DFT results

r²SCAN+rVV10 gives a surface Al atom (bonded to 3 N, and to C of the adsorbate; 0.1 Å below the adsorbate-free surface's top heavy atom) beside the adsorbed product of the step SiMe3(NMe2) → SiMe3* + NMe2* on bare, unpassivated (10-10) AlN (adsorbate coverage of 1.08 per nm²) (remark: the product may have lower forms) a shortest bond length Al-N of 1.76 Å, a longest bond length Al-N of 1.86 Å and a bond length Al-C (to the adsorbate) of 2.26 Å. r²SCAN+rVV10 gives an Al atom (in C2H11AlHfN3; bonded to 2 N and 2 C) of the adsorbed product of the step Hf-N-H* + AlMe3 → Hf-N-AlMe2* + CH4 (earlier: HfCl4 binds at N-H and loses Cl as HCl, then NH3 replaces the grafted group's Cl with NH2, releasing HCl (three times)) on β-Si3N4 (0001) facet functionalized with NH2 at 6.0/nm² and NH at 6.0/nm² (adsorbate coverage of 0.67 per nm²) (remark: the product may have lower forms) a shortest bond length Al-N of 1.87 Å, a longest bond length Al-N of 1.97 Å, a shortest bond length Al-C of 1.97 Å, a longest bond length Al-C of 2.00 Å and a height above the adsorbate-free surface's top heavy atom of 2.9 Å. r²SCAN+rVV10 predicts that an Al atom (in C6H20AlN3; bonded to 3 N, and to O of the surface) of reacted Al(NMe2)3 (turned into C6H20AlN3 (with H2 from the slab, on O)) on amorphous SiO2 with 4.1 OH per nm² (coverage 0.69 per nm²) (remark: one small patch, and a learned potential made the glass; the surface is metastable, as it has a lower form; other products may be lower) has a shortest bond length Al-N of 1.78 Å, a longest bond length Al-N of 1.99 Å, a bond length Al-O (to the surface) of 1.71 Å and a height above the adsorbate-free surface's top heavy atom of 0.6 Å. r²SCAN+rVV10 predicts that an Al atom (in C6H19AlN3; bonded to 3 N, and to O of the surface) of reacted Al(NMe2)3 (turned into C6H19AlN3 (with H from the slab, on Al and O)) on amorphous Al2O3 surface at a coverage of 7.2 OH per nm² (adsorbate coverage of 0.90 per nm²) (remark: one small patch, and a learned potential made the glass; the surface is metastable, as it has a lower form; other products may be lower) has a shortest bond length Al-N of 1.81 Å, a longest bond length Al-N of 1.99 Å, a bond length Al-O (to the surface) of 1.75 Å and a height above the adsorbate-free surface's top heavy atom of 0.4 Å.